[PET-OMat-S (machine-learned potential)] SrY2S3 in P-3m1, initial space group P-3m1, form 2: energy relative to the P-3m1 (form 1) phase = -4.980 meV/atom